Calculated properties

Zn2SeCl2 (#164)
functional: SevenNet-0+D3(BJ) (machine-learned potential)
G_Hill: 13.76 GPa
aggregate Young's modulus Y (VRH): 36.33 GPa
c11: 79.43 GPa
c12: 40.37 GPa
c13: 13.67 GPa
c33: 39.28 GPa

loellingite FeAs2, at p = 4 GPa
functional: DFT (r2SCAN)
G_Hill: 134.7 GPa
aggregate Young's modulus Y (VRH): 319.8 GPa
VRH Poisson's ratio: 0.187
longitudinal sound velocity v_l (polycrystalline): 6.701 km/s
transverse wave speed c_T in a polycrystalline solid: 4.158 km/s

Ca2O2BrCl (#12)
functional: DFT-LDA
G_Hill: 12.38 GPa
aggregate Young's modulus Y (VRH): 33.20 GPa
highest Gamma-point phonon wavenumber of the calculated cell: 904.3 1/cm
VRH Poisson's ratio: 0.341

Ga3AlP3Sb (R3m)
functional: DFT (PBEsol)
G_Hill: 38.39 GPa
aggregate Young's modulus Y (VRH): 97.78 GPa
c11: 124.8 GPa
c12: 48.76 GPa
c13: 38.07 GPa
c33: 149.2 GPa

Ta3AsP2 (#43)
functional: PET-MAD-S 1.6 (machine-learned potential)
G_Hill: 101.9 GPa
aggregate Young's modulus Y (VRH): 255.3 GPa
highest Gamma-point phonon wavenumber of the calculated cell: 393.1 1/cm
VRH Poisson's ratio: 0.253
longitudinal sound velocity v_l (polycrystalline): 5.158 km/s
transverse wave speed c_T in a polycrystalline solid: 2.965 km/s

Cd3ZnSTe3 (#156)
functional: Stillinger-Weber (force field)
G_Hill: 23.00 GPa
aggregate Young's modulus Y (VRH): 59.61 GPa
c11: 81.71 GPa
c12: 34.23 GPa
c13: 30.57 GPa
c33: 83.95 GPa

PdGeTe (Pmn21)
functional: PET-MAD-S 1.6 (machine-learned potential)
G_Hill: 38.53 GPa
aggregate Young's modulus Y (VRH): 101.5 GPa
VRH Poisson's ratio: 0.318
longitudinal sound velocity v_l (polycrystalline): 4.301 km/s
transverse wave speed c_T in a polycrystalline solid: 2.224 km/s
Debye temperature derived from elastic moduli: 265.4 K

BaCaW2O8 (#82)
functional: DFT (PBEsol)
G_Hill: 26.45 GPa
aggregate Young's modulus Y (VRH): 70.41 GPa
highest Gamma-point phonon wavenumber of the calculated cell: 919.5 1/cm
mixing enthalpy with respect to I41/a CaWO4 and I41/a BaWO4: 32.63 meV/atom
VRH Poisson's ratio: 0.331
longitudinal sound velocity v_l (polycrystalline): 4.058 km/s

CoCu7 (Fm-3m)
functional: DFT (r2SCAN)
remark: not the ground state; doubtful
G_Hill: 62.16 GPa
aggregate Young's modulus Y (VRH): 165.1 GPa
c11: 203.7 GPa
c12: 138.5 GPa
c44: 95.62 GPa
VRH Poisson's ratio: 0.328

TaMo3CN (#8)
functional: PET-OMat-S (machine-learned potential)
G_Hill: 80.08 GPa
aggregate Young's modulus Y (VRH): 217.3 GPa
VRH Poisson's ratio: 0.357
longitudinal sound velocity v_l (polycrystalline): 5.761 km/s
transverse wave speed c_T in a polycrystalline solid: 2.719 km/s
Debye temperature derived from elastic moduli: 391.0 K

In4AlPSb4 (#119)
functional: PET-OMAD-S (machine-learned potential)
G_Hill: 22.18 GPa
aggregate Young's modulus Y (VRH): 57.27 GPa
c11: 80.28 GPa
c12: 20.23 GPa
c13: 36.27 GPa
c33: 65.20 GPa

Li2MnSnSe4 (#82)
functional: SevenNet-l3i5 (machine-learned potential)
G_Hill: 12.38 GPa
aggregate Young's modulus Y (VRH): 32.72 GPa
VRH Poisson's ratio: 0.322
longitudinal sound velocity v_l (polycrystalline): 3.437 km/s
transverse wave speed c_T in a polycrystalline solid: 1.761 km/s
Debye temperature derived from elastic moduli: 197.8 K

Ag3WO3F3 (#146)
functional: Hartree-Fock
remark: doubtful: it relaxed to a cell whose proportions differ from the given one's by over 8%
G_Hill: 12.58 GPa
aggregate Young's modulus Y (VRH): 34.29 GPa
c11: 75.41 GPa
c12: 44.13 GPa
c13: 28.68 GPa

SrH4O2Br2 (C2/m)
functional: MACE-MPA-0 (machine-learned potential)
remark: doubtful: it relaxed to a cell whose proportions differ from the given one's by over 8%
G_Hill: 5.07 GPa
aggregate Young's modulus Y (VRH): 13.84 GPa
VRH Poisson's ratio: 0.366
longitudinal sound velocity v_l (polycrystalline): 3.106 km/s
transverse wave speed c_T in a polycrystalline solid: 1.430 km/s
Debye temperature derived from elastic moduli: 173.6 K

Ti2IrRhSb2 (#115)
functional: DFT (r2SCAN)
G_Hill: 66.91 GPa
aggregate Young's modulus Y (VRH): 176.6 GPa
highest Gamma-point phonon wavenumber of the calculated cell: 282.7 1/cm
mixing enthalpy with respect to F-43m TiRhSb and F-43m TiIrSb: 0.449 meV/atom
VRH Poisson's ratio: 0.320
longitudinal sound velocity v_l (polycrystalline): 5.247 km/s

BaAl2SnO6 (#148)
functional: MACE-MPA-0 (machine-learned potential)
G_Hill: 45.53 GPa
aggregate Young's modulus Y (VRH): 120.3 GPa
c11: 246.8 GPa
c12: 91.15 GPa
c13: 45.61 GPa
c33: 177.4 GPa

SrCa3Au2Sb2 (#115)
functional: SOGGA
G_Hill: 28.77 GPa
aggregate Young's modulus Y (VRH): 72.28 GPa
highest Gamma-point phonon wavenumber of the calculated cell: 212.2 1/cm
mixing enthalpy with respect to Fm-3m Sr2AuSb and Fm-3m Ca2AuSb: 7.753 meV/atom
VRH Poisson's ratio: 0.256
longitudinal sound velocity v_l (polycrystalline): 3.610 km/s

Mg4La5Y3 (#139)
functional: PET-OMat-S (machine-learned potential)
G_Hill: 17.94 GPa
aggregate Young's modulus Y (VRH): 44.95 GPa
highest Gamma-point phonon wavenumber of the calculated cell: 203.5 1/cm
mixing enthalpy with respect to P4/mmm MgLa2 and P4/mmm MgY2: 2.290 meV/atom
VRH Poisson's ratio: 0.253
longitudinal sound velocity v_l (polycrystalline): 3.423 km/s

CaScAu2Ga2 (#164)
functional: PET-OMAD-S (machine-learned potential)
G_Hill: 37.95 GPa
aggregate Young's modulus Y (VRH): 96.97 GPa
c11: 178.5 GPa
c12: 76.99 GPa
c13: 33.97 GPa
c33: 79.35 GPa

CaGeTe2 (#6)
functional: DFT (PBEsol)
G_Hill: 19.43 GPa
aggregate Young's modulus Y (VRH): 49.37 GPa
VRH Poisson's ratio: 0.270
longitudinal sound velocity v_l (polycrystalline): 3.444 km/s
transverse wave speed c_T in a polycrystalline solid: 1.932 km/s

CdIn2SiAs4 (#121)
functional: DFT (PBEsol)
G_Hill: 29.02 GPa
aggregate Young's modulus Y (VRH): 75.13 GPa
c11: 88.78 GPa
c12: 46.66 GPa
c13: 48.86 GPa

MgLuNO (#123)
functional: MACE-MPA-0 (machine-learned potential)
G_Hill: 140.6 GPa
aggregate Young's modulus Y (VRH): 335.3 GPa
c11: 352.6 GPa
c12: 49.42 GPa
c13: 111.2 GPa
c33: 404.0 GPa

Ca4BiTeSBr (#119)
functional: DFT (PBEsol)
G_Hill: 24.67 GPa
aggregate Young's modulus Y (VRH): 61.22 GPa
highest Gamma-point phonon wavenumber of the calculated cell: 219.8 1/cm
mixing enthalpy with respect to I4/mmm Ca4BiTe2Br and I4/mmm Ca4BiS2Br: 2.494 meV/atom
VRH Poisson's ratio: 0.241
longitudinal sound velocity v_l (polycrystalline): 4.051 km/s

RhIrAl2 (Fm-3m)
functional: PET-OMAD-S (machine-learned potential)
G_Hill: 105.3 GPa
aggregate Young's modulus Y (VRH): 270.6 GPa
c11: 321.9 GPa
c12: 152.6 GPa
c44: 121.9 GPa
VRH Poisson's ratio: 0.284